δ-Pd₂Al₃ (relaxed using the r2SCAN functional) was studied in LAK + Boltzmann transport with a constant mean free path (remark: the same calculation in r2SCAN missed its lab check), where its ordinary low-field Hall coefficient RH for B ∥ a at 295 K (negative for electrons) equals 2.12 ×10⁻¹⁰ m³/C, its ordinary Hall resistivity per unit field ρH/B at 295 K for weak B along c (negative for electron-like conduction) equals 3.47 ×10⁻¹⁰ m³/C and its orientation-averaged normal Hall coefficient at 295 K (low field, negative for n-type conduction) equals 2.57 ×10⁻¹⁰ m³/C.
Within r²SCAN-D4//ωB97X-D3(BJ), the gas-phase dissociative ionization e⁻ + TiMe → Ti + CH3⁺ + 2 e⁻ (remark: not checked against measurements; a ground state's spin is unsure) is found to have an Eth (thermochemical, 0 K) of 12.93 eV.
Within DFT (r2SCAN), Sn on Au's site in Au [Fm-3m] is found to have a relaxation volume in a 216-site supercell of 5.1 Å3, a nearest defect atom–Au distance of 2.94 Å and a Bader charge on the Sn point-defect atom of 0.90 e.
Within PBEsol on HSE06 geometries, a Fe interstitial defect complexed with substitutional Al in elemental silicon (Si) (charge 0, spin 3/2, about Cs symmetry, nucleus: Si with 4 Si at 2.35 to 2.39 Å and 1 Fe at 2.80 Å, 2.8 Å from the atom with the most spin) is found to have an atomic spin population (Voronoi partitioning) of -0.005 electrons.
Within transition-state theory on rev-vdW-DF2//r²SCAN+rVV10, the etch step (*Ge)2(*SiH)GeH + HF(g) → (*Ge)2GeHF + *SiH2 (HF breaking the Ge-Si dimer bond) on Si₀.₅Ge₀.₅(100)(2×1) with one H per dimer atom (1.22 nm² supercell) (remark: r2SCAN+rVV10 missed its lab check on barriers; one random arrangement of the alloy) is found to have a log10 of the rate per vacant site in s⁻¹ for barrier crossing from the gas phase, 1 Torr and 25 °C of -16.6, a log10 of the rate per vacant site in s⁻¹ for barrier crossing from the gas phase, 1 Torr and 250 °C of -8.0, a log10 of the rate per vacant site in s⁻¹ for barrier crossing from the gas phase, 1 Torr and 600 °C of -3.3 and a common logarithm of the elementary-step rate constant in s⁻¹ at 25 °C, referenced to the adsorbed state of -9.5.
Within transition-state theory on rev-vdW-DF2//r²SCAN+rVV10, the reaction N-H* + Ru(dmpd)2 → N-Ru(dmpd)* + Hdmpd (Ru(dmpd)2 = bis(2,4-dimethylpentadienyl)ruthenium) at a full inhibitor layer of acetylacetone (enol) (bound by Hacac + NH2* → C5H7O2* + NH3; 3.4 per nm²), less one molecule per cell, on amorphous Si3N4 with 4.3 NH2 and 4.3 NH per nm² (1.16 nm² cell, gas at 10 Pa) (remark: not checked against measurements; a higher saddle may lie on the way; its edge-sharing tetrahedra may be unusually reactive; one patch of a glass that a learned potential made; the slab has a lower form; with estimated vibrations) is found to have an Arrhenius Ea of the reaction from the adsorbed state at 250 °C of 2.64 eV, a log10(k/s⁻¹) from the adsorbed state at 250 °C of -12.6 and a decadic logarithm of the reaction probability per incident molecule at 250 °C of -26.2.
Within DFT (LDA), vacancy-compensated Mg-doped Pca2₁ ZrO₂, Mg on 3.12% of cation sites and vacancies on 1.56% of O sites (Zr₃₁MgO₆₃ SQS (one configuration), (001) film, in-plane strain +2% biaxial, single domain, long axis labelled 1, polarization axis labelled 3 with its sense taken from the fluorite parent) (remark: not checked against measurements) is found to have an elastic stiffness C44 of 77 GPa, an elastic stiffness C55 of 70 GPa and an elastic stiffness C66 of 101 GPa.
Within hybrid DFT (HSE06), interstitial Mo in 4H-SiC [P63mc] (in its lowest form at each charge) (remark: the spin is unsure; not checked against measurements) is found to have a lowest principal value of the defect elastic dipole, q = +2, Fermi energy at the valence-band maximum (expansion positive) of 8.3 eV, an intermediate principal double-force moment of the defect (elastic dipole, positive = expansive), charge +2, Fermi level at the top of the valence band of 24.8 eV and a highest elastic dipole principal value for the defect with charge +2, Fermi level at the top of the valence band (expansion positive) of 29.2 eV.
Within scalar-relativistic r²SCAN, an isolated pair of neutral Li and Ga atoms (lowest electronic state found, relative to the separate atoms) (remark: not checked against measurements) is found to have an interatomic potential at 1.3 Å of 6.502 eV, an interatomic potential at 1.4 Å of 4.491 eV, an interatomic potential at 1.5 Å of 3.036 eV, an interatomic potential at 1.6 Å of 1.981 eV, an interatomic potential at 1.8 Å of 0.689 eV and an interatomic potential at 2 Å of -0.142 eV.
CNH(ads) → CN(ads) + H(ads) on TiSi(210) (Si termination, b < c < a setting) was studied in harmonic transition-state theory on optB88-vdW//rev-vdW-DF2 (remark: the same calculation in rev-vdW-DF2 missed its lab check on barriers), where its log10 of the forward rate constant in s⁻¹ at 200 °C equals 4.7, its log10 of the forward rate constant in s⁻¹ at 300 °C equals 6.3, its log10 of the forward rate constant in s⁻¹ at 400 °C equals 7.5 and its log10 of the reverse rate coefficient in s⁻¹ per surface site at 300 °C, for unit coverages of the reacting species equals 4.8.
Within DFT-PBEsol, a (101) superlattice of rutile TiO2 and SiO2 (2 and 1 cation planes in turn, stress-free, space group P21/c, the ideal rutile cell's axes) (remark: not checked against measurements) is found to have a lattice parameter along the a axis of 4.427 Å, a lattice constant b of 4.446 Å, a c lattice parameter of 2.885 Å, a cell volume per formula unit of 28.39 Å3 and a largest absolute difference between a cell angle and 90° of 0.5 °.
Within hybrid DFT (HSE06), a missing O atom complexed with Al at the Hf position in m-hafnium(IV) oxide (charge +2, spin 1/2, on the O site with 3 Hf at a mean 2.08 Å, about C1 symmetry, nucleus: Hf with 7 O at 2.03 to 2.25 Å, 4.69 Å from the atom with the most spin) (remark: the isotropic part lacks core polarization) is found to have a ¹⁷⁷Hf Fermi contact hyperfine interaction of 3.28 MHz and a ¹⁷⁷Hf anisotropic hyperfine parameter b (A∥ = a + 2b) of 0.99 MHz.
Within DFT-PBEsol, TiO₂:Ba (rutile, 1 Ba_Ti + 1 V_O in 8 f.u.) (most stable configuration found, cell and ions fully relaxed, Cm symmetry, ideal rutile axes (a ≤ b)) (remark: not checked against measurements; the rutile cell is partly reconstructed; undoped rutile TiO2 comes out much too soft; includes local shifts around the defects) is found to have an average polar displacement of Ti along a of 0.010 Å, a mean polar displacement Δ_Ti along b of 0.010 Å, a polar displacement parallel to c averaged over titanium sites of 0.014 Å and an ionic polarisation (point-charge model, formal valences) of 6.1 μC cm⁻².
heavily doped β-Ga₂O₃ (C2/m) in which Sn occupies 1.67% of the Ga positions (N_Sn = 6.3×10²⁰ cm⁻³) (periodic array of neutral dopants, site beside 6 O, at the undoped r2SCAN lattice, site symmetry m) was studied in DFT (r2SCAN) (remark: not checked against measurements), where its mean nearest-neighbour distance of tin equals 2.062 Å, its min. NN distance of Sn equals 2.022 Å, its longest Sn nearest-neighbor bond length equals 2.107 Å, its deviation of the tin position from the ideal site equals 0.01 Å, its mean nearest-neighbour distance at the substitution site in the pristine host equals 1.998 Å and its mean lattice strain Δa/a on cell relaxation equals 0.274 %.
Within LAK on r²SCAN geometries, an O atom (neighbours Ga at 1.95 Å (which has 5 O), In at 2.03 Å (3 O), In at 2.17 Å (5 O); 2.75 Å from the defect) at an O vacancy (charge +1; the missing O was bonded to 1 In and 2 Ga; nearest metals In at 1.5 Å, Ga at 1.8 Å, Ga at 3.5 Å, Ga at 3.5 Å and In at 3.5 Å) in amorphous In-Ga oxide (In:Ga = 1:1) (remark: not checked against measurements; a learned potential made the glass; this form is never the stable one in HSE06) is found to have a ¹⁷O isotropic hyperfine coupling constant of -30.5 MHz, a principal ¹⁷O HFCC (smallest in magnitude) of -19.0 MHz, a ¹⁷O hyperfine tensor eigenvalue of second-largest magnitude of -20.3 MHz and a principal ¹⁷O HFCC (largest in magnitude) of -52.3 MHz.
Interstitial H (charge 0; as H on metal; nearest metals Zn at 2.0 Å, In at 2.2 Å, Zn at 2.6 Å, In at 2.8 Å and In at 3.1 Å) in non-crystalline In–Ga–Zn oxide with [In]:[Ga]:[Zn] = 4:1:1 was studied in DFT (r2SCAN) (remark: not checked against measurements; a learned potential made the glass; the structure isn't a minimum in HSE06; this form is never the stable one in HSE06), where its rms width of the whole ESR spectrum from In, Ga and H hyperfine coupling equals 37.6 mT, its standard deviation of the full EPR spectrum due to In, Ga and H hyperfine splittings excluding the largest-contributing nucleus equals 20.5 mT and its spin participation ratio (as a fraction of a cell of about 170 atoms) equals 0.029.
adsorbed SOCl₂ on bare Cu(111) (coverage 1.14 per nm², reacted: split into SO (on Cu) and 2 × Cl (on Cu), 2 S-Cl bonds opened) was studied in r²SCAN+rVV10, where its nonlocal correlation contribution to the adsorption energy (dispersion) equals -0.53 eV.
the reaction Co(acac)3(g) + AlI3(g) + 15/2 H2(g) → CoAl(s) + 6 CO(g) + 3/2 I2(g) + 9 CH4(g) (acac: acetylacetonate) was studied in ωB97M(2) with measured sublimation enthalpies and rev-vdW-DF2's formation energy of the solid (remark: the same calculation in ωB97M-V missed its lab check), where its ΔrH(298 K) equals 0.52 eV.
Within scalar-relativistic r²SCAN, an isolated neutral Ar–La atom pair (classical trajectories on the repulsive branch of the lowest potential curve found, La impinging on stationary Ar, laboratory impact energy) (remark: not checked against measurements) is found to have a nuclear stopping cross-section εn at an incident energy of 448 eV of 765 eV Å², a nuclear stopping cross-section εn at an incident energy of 1343 eV of 1350 eV Å², a nuclear stopping cross-section εn at an incident energy of 4477 eV of 2220 eV Å² and a nuclear stopping cross-section εn at an incident energy of 13431 eV of 3270 eV Å².
Mg₂Cu [No. 70] (a shortest, b intermediate, c longest) was studied in r²SCAN+SOC (remark: not checked against measurements), where its specific Sharvin conductance, (001) plane equals 0.477 ×10¹⁵ S/m², its specific Sharvin conductance, (100) plane equals 0.589 ×10¹⁵ S/m², its specific Sharvin conductance, (010) plane equals 0.533 ×10¹⁵ S/m², its specific Sharvin conductance, (110) plane equals 0.567 ×10¹⁵ S/m², its specific Sharvin conductance, (101) plane equals 0.583 ×10¹⁵ S/m² and its specific Sharvin conductance, (011) plane equals 0.518 ×10¹⁵ S/m².
the aqueous [Ti(C₂O₄)(OH)(H₂O)₃]⁺ ion (distorted octahedral, singlet, ligand bound by 2 carboxyl O; ligand, in any protonation state: oxalate) was studied in B3LYP-D4/C-PCM with no outer waters, where its highest normal-mode frequency (harmonic) equals 3802 1/cm.
Within r²SCAN ΔSCF on HSE06 geometries, an O atom (bonded to 2 Al at 1.75 to 1.77 Å with an angle of 110°; 4.8 Å into the amorphous Al2O3 from the interface) in a stack of bilayer of a-HfO₂ on top of a-Al₂O₃ (remark: atoms' shifts narrowly missed their lab check; one small model of the interface; the band offset between the layers probably has the wrong sign) is found to have an O 1s binding energy shift relative to the average inside the amorphous HfO₂ of 0.38 eV.
ScPt2Si [Cmcm] (r2SCAN structure, axes a < c < b) was studied in DFT (r2SCAN), where its specific Sharvin conductance, (001) plane equals 0.267 ×10¹⁵ S/m², its specific Sharvin conductance, (100) plane equals 0.470 ×10¹⁵ S/m², its specific Sharvin conductance, (010) plane equals 0.235 ×10¹⁵ S/m², its specific Sharvin conductance, (110) plane equals 0.457 ×10¹⁵ S/m², its specific Sharvin conductance, (101) plane equals 0.422 ×10¹⁵ S/m² and its specific Sharvin conductance, (011) plane equals 0.272 ×10¹⁵ S/m².
AlMe3 adsorbed on bare monoclinic WO3(001) (molecular adsorption, coverage 0.92 nm⁻²) was studied in rev-vdW-DF2//r²SCAN+rVV10 (remark: not checked against measurements; the gap nearly closes, so it's sensitive to the cell and method; counts from the monomer, though the vapour can be largely dimers; at best metastable, as a reacted form is lower in r2SCAN+rVV10), where its E_ads (negative for stable adsorption) equals -1.02 eV.